DFT results

formula; symmetry; case; method; remark; result
CuZr; Pm-3m, cubic; -; revPBE; doubtful; max. atomic spin moment m_s 0.201 Bohr magnetons
CePtGa3; I-4m2, tetragonal; -; PBEsol; -; max. atomic spin moment m_s 0.434 Bohr magnetons
NaNiGeO4; P212121, orthorhombic; -; r2SCAN; -; max. atomic spin moment m_s 1.980 Bohr magnetons
LiPbCrF6; P-31c, trigonal; -; r2SCAN; -; max. atomic spin moment m_s 2.870 Bohr magnetons
LiVH4; I41md; -; r2SCAN; not the ground state; max. atomic spin moment m_s 1.827 Bohr magnetons
SrMn3Ni6P5; P63/mmc; -; PBE; -; max. atomic spin moment m_s 0.000 Bohr magnetons
Ag2CrFeO4; C2; -; r2SCAN; -; max. atomic spin moment m_s 4.120 Bohr magnetons
MoFe2Al; Fm-3m, cubic; -; r2SCAN; "not the ground state; doubtful: the cell isn't fully relaxed"; max. atomic spin moment m_s 1.704 Bohr magnetons
VTaNbO6; C2/m; -; HSE03; -; max. atomic spin moment m_s 1.705 Bohr magnetons
CoCrCl6; -; 2D form, +1% uniaxial strain along a shortest lattice vector; PBEsol; -; "max. atomic spin moment m_s 2.630 Bohr magnetons; E_strained − E_unstrained 0.324 meV atom⁻¹; σ_2D (uniaxial, tensile positive) 0.383 N/m"
KFeCr2O8; C2/m, monoclinic; -2% biaxial strain in the (001) plane; PBE; -; "max. atomic spin moment m_s 3.870 Bohr magnetons; E_strained − E_unstrained 3.762 meV atom⁻¹; average in-plane normal stress (+ tensile, − compressive) -1.681 GPa"
La2Mn17C2; C2/m, monoclinic; -; PBE; -; max. atomic spin moment m_s 2.730 Bohr magnetons